DFT results

tetragonal FeMo4 [I4/m]
functional: TM
N(E) within ~0.2 eV of EF: 0.759 states/eV per atom
near-EF spin polarization: 17.10 %
largest atomic spin magnetic moment: 2.311 μ_B